Computed values

We ran DFT (PBEsol) on VB3 in C2/m and found that its resistivity ρ at 300 K is 14 uOhm cm.